Relaxed structures from a DFT study of a neutral In atom on Si's site in H-covered Si(001)-2×1, strained by −1.5% in its plane

They can include metastable forms, forms that only their symmetry keeps from distorting, and reference structures, such as a clean host or a free molecule. Many lattices were held, and may come from another functional. Learned potentials proposed many of the starting structures, and made any amorphous part.

A slab (48 H, 1 In and 223 Si atoms, net moment 1 μB), relaxed in r2SCAN+rVV10 with the first 64 atoms held:
272
Lattice="15.1441 0 0 0 15.1441 0 0 0 32.5" pbc="T T F"
H 1.122 1.893 6
H 2.664 1.893 6
H 4.908 1.893 6
H 6.45 1.893 6
H 8.694 1.893 6
H 10.236 1.893 6
H 12.48 1.893 6
H 14.022 1.893 6
H 1.122 5.679 6
H 2.664 5.679 6
H 4.908 5.679 6
H 6.45 5.679 6
H 8.694 5.679 6
H 10.236 5.679 6
H 12.48 5.679 6
H 14.022 5.679 6
H 1.122 9.465 6
H 2.664 9.465 6
H 4.908 9.465 6
H 6.45 9.465 6
H 8.694 9.465 6
H 10.236 9.465 6
H 12.48 9.465 6
H 14.022 9.465 6
H 1.122 13.251 6
H 2.664 13.251 6
H 4.908 13.251 6
H 6.45 13.251 6
H 8.694 13.251 6
H 10.236 13.251 6
H 12.48 13.251 6
H 14.022 13.251 6
Si 0 1.893 6.98
Si 3.786 1.893 6.98
Si 7.572 1.893 6.98
Si 11.358 1.893 6.98
Si 0 5.679 6.98
Si 3.786 5.679 6.98
Si 7.572 5.679 6.98
Si 11.358 5.679 6.98
Si 0 9.465 6.98
Si 3.786 9.465 6.98
Si 7.572 9.465 6.98
Si 11.358 9.465 6.98
Si 0 13.251 6.98
Si 3.786 13.251 6.98
Si 7.572 13.251 6.98
Si 11.358 13.251 6.98
Si 0 0 8.354
Si 3.786 0 8.354
Si 7.572 0 8.354
Si 11.358 0 8.354
Si 0 3.786 8.354
Si 3.786 3.786 8.354
Si 7.572 3.786 8.354
Si 11.358 3.786 8.354
Si 0 7.572 8.354
Si 3.786 7.572 8.354
Si 7.572 7.572 8.354
Si 11.358 7.572 8.354
Si 0 11.358 8.354
Si 3.786 11.358 8.354
Si 7.572 11.358 8.354
Si 11.358 11.358 8.354
Si 1.893 0 9.72
Si 5.679 0 9.727
Si 9.465 0 9.72
Si 13.251 0 9.727
Si 1.893 3.786 9.721
Si 5.679 3.786 9.727
Si 9.465 3.786 9.72
Si 13.251 3.786 9.727
Si 1.893 7.572 9.72
Si 5.679 7.572 9.727
Si 9.465 7.572 9.72
Si 13.251 7.572 9.727
Si 1.893 11.359 9.721
Si 5.679 11.358 9.727
Si 9.465 11.358 9.72
Si 13.251 11.358 9.727
Si 1.893 1.893 11.09
Si 5.679 1.893 11.1
Si 9.465 1.893 11.088
Si 13.251 1.893 11.101
Si 1.893 5.679 11.089
Si 5.679 5.679 11.101
Si 9.465 5.679 11.089
Si 13.251 5.678 11.1
Si 1.893 9.466 11.089
Si 5.679 9.465 11.101
Si 9.465 9.465 11.089
Si 13.251 9.465 11.1
Si 1.893 13.252 11.09
Si 5.679 13.251 11.1
Si 9.465 13.251 11.088
Si 13.251 13.251 11.1
Si 0.006 1.892 12.467
Si 3.78 1.893 12.467
Si 7.579 1.893 12.467
Si 11.351 1.893 12.467
Si 0.006 5.678 12.467
Si 3.78 5.679 12.467
Si 7.579 5.679 12.467
Si 11.351 5.679 12.467
Si 0.007 9.465 12.467
Si 3.78 9.466 12.467
Si 7.579 9.465 12.467
Si 11.351 9.465 12.467
Si 0.006 13.251 12.467
Si 3.781 13.252 12.467
Si 7.579 13.251 12.467
Si 11.351 13.251 12.467
Si 0.009 0 13.84
Si 3.778 0 13.841
Si 7.584 0 13.839
Si 11.347 0 13.839
Si 0.01 3.785 13.839
Si 3.775 3.786 13.839
Si 7.584 3.786 13.839
Si 11.347 3.786 13.839
Si 0.01 7.572 13.839
Si 3.776 7.572 13.839
Si 7.584 7.572 13.839
Si 11.348 7.572 13.839
Si 0.01 11.358 13.839
Si 3.776 11.359 13.839
Si 7.584 11.358 13.839
Si 11.347 11.358 13.839
Si 1.893 0 15.231
Si 5.683 0.001 15.193
Si 9.465 0 15.234
Si 13.249 0 15.192
Si 1.892 3.785 15.233
Si 5.68 3.787 15.189
Si 9.465 3.787 15.234
Si 13.25 3.786 15.19
Si 1.893 7.572 15.232
Si 5.68 7.573 15.189
Si 9.466 7.572 15.233
Si 13.251 7.572 15.19
Si 1.893 11.358 15.233
Si 5.68 11.359 15.189
Si 9.466 11.358 15.234
Si 13.251 11.358 15.19
Si 1.892 1.891 16.613
Si 5.682 1.896 16.557
Si 9.466 1.893 16.616
Si 13.249 1.894 16.555
Si 1.891 5.679 16.614
Si 5.68 5.68 16.553
Si 9.466 5.68 16.616
Si 13.251 5.679 16.554
Si 1.892 9.465 16.614
Si 5.68 9.466 16.553
Si 9.467 9.465 16.616
Si 13.251 9.465 16.553
Si 1.892 13.253 16.612
Si 5.683 13.25 16.557
Si 9.466 13.251 16.616
Si 13.249 13.25 16.555
Si 3.818 1.892 17.954
Si 7.544 1.899 17.962
Si 11.388 1.897 17.961
Si 15.112 1.892 17.955
Si 3.817 5.68 17.954
Si 7.54 5.682 17.957
Si 11.391 5.681 17.959
Si 15.111 5.68 17.957
Si 3.817 9.466 17.953
Si 7.541 9.465 17.957
Si 11.392 9.464 17.959
Si 15.112 9.466 17.956
Si 7.545 13.248 17.962
Si 11.389 13.249 17.961
Si 3.818 13.255 17.954
Si 15.112 13.254 17.955
Si 3.832 0.001 19.33
Si 7.526 0.002 19.332
Si 11.407 0.001 19.33
Si 15.095 0.001 19.331
Si 3.831 3.786 19.324
Si 7.535 3.795 19.341
Si 11.403 3.791 19.335
Si 15.098 3.784 19.326
Si 3.83 7.574 19.326
Si 7.526 7.573 19.334
Si 11.408 7.572 19.334
Si 15.094 7.573 19.329
Si 3.831 11.361 19.323
Si 7.536 11.352 19.34
Si 11.404 11.354 19.335
Si 15.099 11.362 19.324
Si 1.892 0.002 20.608
Si 9.466 0.001 20.607
Si 1.893 3.788 20.604
Si 9.471 3.81 20.63
Si 1.891 7.574 20.605
Si 9.467 7.572 20.61
Si 9.472 11.335 20.63
Si 1.893 11.36 20.604
Si 5.679 0.002 20.793
Si 13.25 0.001 20.798
Si 5.677 3.786 20.785
Si 13.255 3.785 20.789
Si 5.674 7.574 20.789
Si 13.254 7.573 20.798
Si 5.677 11.362 20.783
Si 13.257 11.362 20.788
Si 1.893 1.896 21.943
Si 9.469 1.899 21.944
Si 1.892 5.681 21.943
Si 1.892 9.467 21.943
Si 9.469 13.247 21.944
Si 1.892 13.252 21.943
Si 9.468 5.708 21.988
Si 9.469 9.436 21.986
Si 5.677 1.898 22.202
Si 13.25 1.896 22.202
Si 5.671 5.678 22.197
Si 13.253 5.672 22.195
Si 5.671 9.471 22.197
Si 13.254 9.475 22.195
Si 5.676 13.249 22.201
Si 13.25 13.25 22.202
Si 0.104 1.897 23.45
Si 7.677 1.9 23.441
Si 0.103 5.681 23.447
Si 3.679 5.682 23.449
Si 7.649 5.699 23.442
Si 0.103 9.468 23.447
Si 3.679 9.468 23.449
Si 7.65 9.452 23.439
Si 7.677 13.248 23.441
Si 3.68 1.897 23.451
Si 11.254 1.901 23.455
Si 11.282 5.71 23.475
Si 11.282 9.438 23.474
Si 11.253 13.246 23.455
Si 0.103 13.252 23.45
Si 3.68 13.253 23.451
Si 0.692 0.003 24.689
Si 3.092 0.003 24.69
Si 8.271 0.002 24.695
Si 10.668 0.002 24.694
Si 0.692 3.79 24.691
Si 3.091 3.791 24.692
Si 8.274 3.806 24.693
Si 10.671 3.803 24.693
Si 0.691 7.574 24.688
Si 3.091 7.575 24.691
Si 8.274 11.342 24.693
Si 10.671 11.345 24.692
Si 0.692 11.359 24.691
Si 3.091 11.359 24.692
Si 10.902 7.575 24.83
In 8.312 7.574 25.22
H 11.831 7.575 26.001
H 0.135 0.003 26.073
H 3.65 0.003 26.074
H 7.704 0.001 26.075
H 11.223 0.001 26.079
H 0.132 3.789 26.074
H 3.651 3.79 26.075
H 7.712 3.779 26.074
H 11.216 3.782 26.082
H 0.134 7.574 26.072
H 3.65 7.575 26.074
H 0.132 11.36 26.074
H 3.652 11.36 26.075
H 7.71 11.367 26.074
H 11.216 11.364 26.081
H 7.509 7.577 26.744

A slab (48 H, 1 In and 223 Si atoms, net moment 1 μB), relaxed in r2SCAN+rVV10 with the first 64 atoms held:
272
Lattice="15.1441 0 0 0 15.1441 0 0 0 32.5" pbc="T T F"
H 1.122 1.893 6
H 2.664 1.893 6
H 4.908 1.893 6
H 6.45 1.893 6
H 8.694 1.893 6
H 10.236 1.893 6
H 12.48 1.893 6
H 14.022 1.893 6
H 1.122 5.679 6
H 2.664 5.679 6
H 4.908 5.679 6
H 6.45 5.679 6
H 8.694 5.679 6
H 10.236 5.679 6
H 12.48 5.679 6
H 14.022 5.679 6
H 1.122 9.465 6
H 2.664 9.465 6
H 4.908 9.465 6
H 6.45 9.465 6
H 8.694 9.465 6
H 10.236 9.465 6
H 12.48 9.465 6
H 14.022 9.465 6
H 1.122 13.251 6
H 2.664 13.251 6
H 4.908 13.251 6
H 6.45 13.251 6
H 8.694 13.251 6
H 10.236 13.251 6
H 12.48 13.251 6
H 14.022 13.251 6
Si 0 1.893 6.98
Si 3.786 1.893 6.98
Si 7.572 1.893 6.98
Si 11.358 1.893 6.98
Si 0 5.679 6.98
Si 3.786 5.679 6.98
Si 7.572 5.679 6.98
Si 11.358 5.679 6.98
Si 0 9.465 6.98
Si 3.786 9.465 6.98
Si 7.572 9.465 6.98
Si 11.358 9.465 6.98
Si 0 13.251 6.98
Si 3.786 13.251 6.98
Si 7.572 13.251 6.98
Si 11.358 13.251 6.98
Si 0 0 8.354
Si 3.786 0 8.354
Si 7.572 0 8.354
Si 11.358 0 8.354
Si 0 3.786 8.354
Si 3.786 3.786 8.354
Si 7.572 3.786 8.354
Si 11.358 3.786 8.354
Si 0 7.572 8.354
Si 3.786 7.572 8.354
Si 7.572 7.572 8.354
Si 11.358 7.572 8.354
Si 0 11.358 8.354
Si 3.786 11.358 8.354
Si 7.572 11.358 8.354
Si 11.358 11.358 8.354
Si 1.893 0.001 9.72
Si 5.679 0 9.727
Si 9.465 0.001 9.72
Si 13.251 0 9.727
Si 1.893 3.786 9.721
Si 5.679 3.786 9.727
Si 9.465 3.786 9.72
Si 13.251 3.786 9.727
Si 1.893 7.573 9.721
Si 5.679 7.572 9.727
Si 9.465 7.572 9.72
Si 13.251 7.572 9.727
Si 1.893 11.358 9.72
Si 5.679 11.358 9.727
Si 9.465 11.358 9.72
Si 13.251 11.358 9.727
Si 1.894 1.893 11.09
Si 5.68 1.893 11.1
Si 9.465 1.893 11.09
Si 13.252 1.893 11.101
Si 1.894 5.68 11.089
Si 5.679 5.679 11.101
Si 9.465 5.679 11.089
Si 13.251 5.679 11.101
Si 1.894 9.466 11.09
Si 5.68 9.465 11.101
Si 9.465 9.465 11.089
Si 13.251 9.465 11.102
Si 1.894 13.252 11.089
Si 5.679 13.251 11.1
Si 9.464 13.251 11.088
Si 13.249 13.251 11.1
Si 0.008 1.892 12.468
Si 3.781 1.894 12.468
Si 7.579 1.893 12.468
Si 11.351 1.893 12.468
Si 0.007 5.679 12.467
Si 3.78 5.68 12.467
Si 7.579 5.679 12.467
Si 11.351 5.679 12.467
Si 0.007 9.466 12.468
Si 3.781 9.466 12.468
Si 7.579 9.465 12.468
Si 11.351 9.465 12.468
Si 0.006 13.252 12.463
Si 3.781 13.252 12.468
Si 7.578 13.251 12.467
Si 11.349 13.251 12.467
Si 3.778 0.001 13.841
Si 7.583 0 13.84
Si 11.346 -0.001 13.84
Si 0.012 3.787 13.839
Si 3.777 3.787 13.84
Si 7.584 3.786 13.84
Si 11.347 3.786 13.84
Si 0.011 7.572 13.839
Si 3.777 7.573 13.84
Si 7.583 7.572 13.84
Si 11.347 7.572 13.84
Si 0.011 11.362 13.837
Si 3.778 11.359 13.84
Si 7.583 11.358 13.84
Si 11.346 11.359 13.839
Si 0.012 15.142 13.838
Si 1.895 -0.001 15.233
Si 5.682 0.001 15.194
Si 9.464 0.001 15.236
Si 1.894 3.787 15.233
Si 5.681 3.788 15.191
Si 9.465 3.787 15.235
Si 13.252 3.786 15.189
Si 1.894 7.573 15.233
Si 5.68 7.573 15.191
Si 9.465 7.571 15.236
Si 13.251 7.572 15.189
Si 1.894 11.363 15.23
Si 5.682 11.359 15.193
Si 9.463 11.358 15.236
Si 13.25 11.361 15.187
Si 13.252 15.141 15.186
Si 13.253 1.889 16.546
Si 13.248 9.468 16.548
Si 1.892 1.892 16.612
Si 5.683 1.896 16.558
Si 9.465 1.895 16.618
Si 1.894 5.68 16.615
Si 5.681 5.68 16.558
Si 9.465 5.679 16.619
Si 13.251 5.68 16.553
Si 1.888 9.471 16.608
Si 5.681 9.465 16.558
Si 9.463 9.464 16.618
Si 1.905 13.252 16.619
Si 5.686 13.252 16.56
Si 9.466 13.251 16.618
Si 13.254 13.251 16.554
Si 3.81 9.476 17.948
Si 3.816 1.894 17.952
Si 7.543 1.903 17.967
Si 11.396 1.892 17.95
Si 15.11 1.893 17.952
Si 3.818 5.683 17.958
Si 7.541 5.679 17.964
Si 11.392 5.678 17.959
Si 15.112 5.681 17.956
Si 7.54 9.457 17.967
Si 11.39 9.462 17.954
Si 15.107 9.47 17.951
Si 11.392 13.25 17.956
Si 3.831 13.256 17.969
Si 7.545 13.252 17.968
Si 15.121 13.252 17.952
Si 3.85 0.011 19.34
Si 7.536 0.008 19.34
Si 11.414 0 19.324
Si 15.114 -0.001 19.322
Si 3.829 3.783 19.325
Si 11.409 3.779 19.325
Si 15.09 3.785 19.324
Si 3.818 7.589 19.318
Si 7.525 7.565 19.349
Si 11.396 7.572 19.331
Si 15.085 7.579 19.322
Si 3.845 11.357 19.339
Si 7.533 11.352 19.341
Si 11.411 11.355 19.326
Si 15.109 11.362 19.325
Si 7.53 3.794 19.351
Si 1.906 0.006 20.609
Si 9.481 0.008 20.611
Si 1.883 3.787 20.6
Si 9.483 3.8 20.618
Si 9.468 7.541 20.629
Si 1.877 7.582 20.599
Si 9.477 11.342 20.613
Si 1.902 11.361 20.61
Si 5.697 0.023 20.813
Si 5.666 3.798 20.794
Si 13.248 3.793 20.797
Si 5.652 7.582 20.782
Si 13.244 7.57 20.793
Si 5.693 11.35 20.812
Si 13.262 11.363 20.783
Si 13.268 15.138 20.778
Si 1.91 1.9 21.946
Si 1.812 5.685 21.925
Si 1.901 9.468 21.948
Si 9.482 13.248 21.935
Si 1.905 13.256 21.946
Si 9.496 1.904 21.953
Si 9.463 5.66 21.983
Si 9.485 9.442 21.954
Si 5.703 1.923 22.236
Si 13.28 1.883 22.178
Si 5.553 5.697 22.172
Si 13.222 5.685 22.215
Si 5.694 9.45 22.233
Si 13.267 9.473 22.187
Si 5.685 13.258 22.206
Si 13.266 13.252 22.193
Si 0.116 1.894 23.444
Si 11.304 1.881 23.441
Si 3.586 5.689 23.406
Si 0.107 9.474 23.447
Si 11.286 9.465 23.447
Si 11.271 13.248 23.442
Si 0.114 13.257 23.449
Si 7.691 13.26 23.432
Si 3.691 1.909 23.466
Si 7.723 1.91 23.472
Si 0.061 5.685 23.458
Si 11.244 5.679 23.477
Si 3.684 9.462 23.465
Si 7.713 9.46 23.471
Si 3.691 13.258 23.459
In 7.538 5.697 23.726
Si 0.7 0.006 24.691
Si 3.099 0.009 24.697
Si 0.672 3.79 24.69
Si 3.067 3.807 24.685
Si 10.799 3.751 24.743
Si 0.668 7.579 24.694
Si 3.062 7.566 24.689
Si 0.697 11.364 24.691
Si 3.096 11.363 24.697
Si 8.292 11.378 24.69
Si 10.685 11.358 24.691
Si 8.304 15.138 24.692
Si 10.696 15.141 24.69
Si 10.756 7.6 24.755
Si 8.443 3.604 24.951
Si 8.393 7.78 24.985
H 0.137 0.006 26.072
H 3.653 0.003 26.083
H 11.485 3.737 26.068
H 0.107 3.774 26.071
H 3.637 3.844 26.064
H 3.634 7.528 26.066
H 0.103 7.591 26.074
H 11.451 7.609 26.076
H 0.136 11.367 26.074
H 3.651 11.365 26.083
H 7.726 11.378 26.07
H 11.246 11.363 26.073
H 7.738 15.134 26.073
H 11.258 15.133 26.072
H 8.003 3.342 26.353
H 7.99 8.114 26.381

A slab (48 H, 1 In and 223 Si atoms, net moment 1 μB), relaxed in r2SCAN+rVV10 with the first 64 atoms held:
272
Lattice="15.1441 0 0 0 15.1441 0 0 0 32.5" pbc="T T F"
H 1.122 1.893 6
H 2.664 1.893 6
H 4.908 1.893 6
H 6.45 1.893 6
H 8.694 1.893 6
H 10.236 1.893 6
H 12.48 1.893 6
H 14.022 1.893 6
H 1.122 5.679 6
H 2.664 5.679 6
H 4.908 5.679 6
H 6.45 5.679 6
H 8.694 5.679 6
H 10.236 5.679 6
H 12.48 5.679 6
H 14.022 5.679 6
H 1.122 9.465 6
H 2.664 9.465 6
H 4.908 9.465 6
H 6.45 9.465 6
H 8.694 9.465 6
H 10.236 9.465 6
H 12.48 9.465 6
H 14.022 9.465 6
H 1.122 13.251 6
H 2.664 13.251 6
H 4.908 13.251 6
H 6.45 13.251 6
H 8.694 13.251 6
H 10.236 13.251 6
H 12.48 13.251 6
H 14.022 13.251 6
Si 0 1.893 6.98
Si 3.786 1.893 6.98
Si 7.572 1.893 6.98
Si 11.358 1.893 6.98
Si 0 5.679 6.98
Si 3.786 5.679 6.98
Si 7.572 5.679 6.98
Si 11.358 5.679 6.98
Si 0 9.465 6.98
Si 3.786 9.465 6.98
Si 7.572 9.465 6.98
Si 11.358 9.465 6.98
Si 0 13.251 6.98
Si 3.786 13.251 6.98
Si 7.572 13.251 6.98
Si 11.358 13.251 6.98
Si 0 0 8.354
Si 3.786 0 8.354
Si 7.572 0 8.354
Si 11.358 0 8.354
Si 0 3.786 8.354
Si 3.786 3.786 8.354
Si 7.572 3.786 8.354
Si 11.358 3.786 8.354
Si 0 7.572 8.354
Si 3.786 7.572 8.354
Si 7.572 7.572 8.354
Si 11.358 7.572 8.354
Si 0 11.358 8.354
Si 3.786 11.358 8.354
Si 7.572 11.358 8.354
Si 11.358 11.358 8.354
Si 1.893 0 9.721
Si 5.679 0.001 9.726
Si 9.465 0 9.721
Si 13.251 0.002 9.725
Si 1.893 3.786 9.721
Si 5.679 3.786 9.726
Si 9.465 3.786 9.721
Si 13.251 3.786 9.726
Si 1.893 7.572 9.721
Si 5.679 7.572 9.726
Si 9.465 7.572 9.721
Si 13.251 7.573 9.727
Si 1.893 11.358 9.721
Si 5.679 11.358 9.726
Si 9.465 11.358 9.721
Si 13.251 11.357 9.725
Si 1.893 1.893 11.09
Si 5.679 1.893 11.1
Si 9.466 1.893 11.09
Si 13.251 1.893 11.101
Si 1.893 5.679 11.089
Si 5.679 5.679 11.1
Si 9.466 5.679 11.089
Si 13.251 5.679 11.099
Si 1.893 9.466 11.09
Si 5.679 9.465 11.1
Si 9.466 9.466 11.09
Si 13.251 9.466 11.101
Si 1.894 13.251 11.09
Si 5.68 13.251 11.099
Si 9.466 13.251 11.091
Si 13.252 13.252 11.094
Si 0.007 1.892 12.467
Si 3.781 1.894 12.467
Si 7.578 1.893 12.467
Si 11.352 1.893 12.468
Si 0.005 5.68 12.466
Si 3.78 5.68 12.466
Si 7.578 5.679 12.467
Si 11.353 5.68 12.466
Si 0.007 9.466 12.467
Si 3.781 9.466 12.467
Si 7.578 9.465 12.467
Si 11.352 9.467 12.468
Si 0.003 13.252 12.462
Si 3.782 13.252 12.467
Si 7.578 13.251 12.467
Si 11.357 13.252 12.463
Si 3.778 0.001 13.84
Si 7.582 0 13.84
Si 0.009 3.787 13.838
Si 3.776 3.787 13.839
Si 7.583 3.786 13.839
Si 11.35 3.787 13.838
Si 0.009 7.572 13.838
Si 3.775 7.573 13.839
Si 7.583 7.572 13.839
Si 11.35 7.573 13.838
Si 0.007 11.362 13.837
Si 3.778 11.359 13.84
Si 7.582 11.358 13.84
Si 11.352 11.362 13.838
Si 0.007 15.142 13.837
Si 11.352 15.142 13.837
Si 5.68 0.001 15.195
Si 13.252 0.004 15.195
Si 1.892 3.787 15.23
Si 5.68 3.787 15.189
Si 9.467 3.786 15.23
Si 13.252 3.788 15.192
Si 1.892 7.574 15.23
Si 5.679 7.572 15.189
Si 9.467 7.572 15.231
Si 13.251 7.572 15.192
Si 1.892 11.366 15.226
Si 5.68 11.358 15.195
Si 9.468 11.364 15.227
Si 13.252 11.356 15.195
Si 1.892 15.139 15.227
Si 9.468 15.137 15.227
Si 1.885 1.887 16.602
Si 5.68 1.898 16.561
Si 9.476 1.886 16.602
Si 13.253 1.899 16.562
Si 1.891 5.68 16.612
Si 5.68 5.679 16.557
Si 9.468 5.679 16.612
Si 13.252 5.68 16.558
Si 1.883 9.474 16.601
Si 5.68 9.461 16.561
Si 9.475 9.472 16.603
Si 13.252 9.461 16.562
Si 1.903 13.252 16.618
Si 5.681 13.251 16.566
Si 9.458 13.251 16.619
Si 13.253 13.252 16.555
Si 3.802 1.886 17.943
Si 7.559 1.884 17.942
Si 3.8 9.475 17.942
Si 7.558 9.472 17.944
Si 11.388 1.898 17.962
Si 15.118 1.9 17.962
Si 3.815 5.68 17.953
Si 7.545 5.679 17.953
Si 11.389 5.679 17.96
Si 15.115 5.681 17.96
Si 11.386 9.459 17.962
Si 15.117 9.461 17.962
Si 3.825 13.252 17.975
Si 7.536 13.25 17.975
Si 11.385 13.25 17.951
Si 15.12 13.253 17.951
Si 3.836 0.012 19.347
Si 7.525 0.011 19.347
Si 15.107 -0.001 19.323
Si 3.807 3.778 19.319
Si 7.554 3.774 19.318
Si 11.396 3.791 19.341
Si 15.11 3.793 19.341
Si 3.806 7.585 19.317
Si 7.553 7.581 19.32
Si 11.395 7.566 19.341
Si 15.109 7.568 19.341
Si 3.835 11.348 19.347
Si 7.524 11.347 19.348
Si 11.398 11.36 19.324
Si 15.106 11.362 19.323
Si 11.399 15.141 19.323
Si 1.893 0.007 20.618
Si 9.468 0.005 20.619
Si 1.894 3.808 20.645
Si 9.467 3.806 20.645
Si 1.893 7.554 20.645
Si 9.466 7.552 20.645
Si 1.892 11.354 20.619
Si 9.467 11.352 20.619
Si 5.681 3.713 20.695
Si 5.678 7.647 20.694
Si 5.681 0.02 20.821
Si 13.253 3.786 20.788
Si 13.252 7.573 20.788
Si 5.679 11.339 20.821
Si 13.252 11.372 20.77
Si 13.253 15.131 20.77
Si 1.896 13.253 21.948
Si 9.465 13.251 21.948
Si 1.889 1.901 21.959
Si 9.473 1.9 21.959
Si 1.873 5.681 22.031
Si 9.487 5.679 22.03
Si 1.887 9.46 21.959
Si 9.472 9.458 21.959
Si 13.253 1.872 22.165
Si 13.253 5.68 22.191
Si 13.252 9.488 22.165
Si 5.68 13.252 22.221
Si 13.252 13.252 22.191
Si 5.681 1.931 22.258
Si 5.679 9.428 22.258
In 5.68 5.68 22.395
Si 0.076 1.879 23.436
Si 11.286 1.878 23.437
Si 0.074 9.481 23.437
Si 11.285 9.481 23.437
Si 0.101 13.252 23.447
Si 11.259 13.251 23.447
Si 3.654 1.932 23.491
Si 7.708 1.93 23.491
Si 0.048 5.68 23.48
Si 11.312 5.679 23.48
Si 3.652 9.429 23.492
Si 7.706 9.426 23.491
Si 7.681 13.25 23.46
Si 3.68 13.253 23.46
Si 3.527 5.683 23.673
Si 7.834 5.677 23.672
Si 0.684 -0.001 24.689
Si 3.084 0.006 24.696
Si 8.277 0.003 24.696
Si 10.677 -0.001 24.689
Si 0.556 3.758 24.726
Si 10.807 3.757 24.727
Si 0.553 7.602 24.727
Si 10.804 7.601 24.726
Si 0.684 11.361 24.689
Si 3.084 11.357 24.696
Si 8.276 11.353 24.695
Si 10.676 11.36 24.689
Si 2.94 3.748 24.816
Si 8.423 3.746 24.817
Si 2.937 7.614 24.819
Si 8.42 7.61 24.816
H 11.449 3.726 26.073
H 15.058 3.726 26.073
H 11.446 7.633 26.073
H 15.055 7.633 26.073
H 0.121 11.363 26.071
H 3.631 11.365 26.084
H 7.728 11.362 26.084
H 11.238 11.362 26.071
H 0.121 15.142 26.071
H 3.631 15.141 26.084
H 7.729 15.139 26.084
H 11.239 15.141 26.071
H 3.47 3.675 26.209
H 7.892 3.673 26.21
H 3.468 7.686 26.211
H 7.89 7.683 26.209
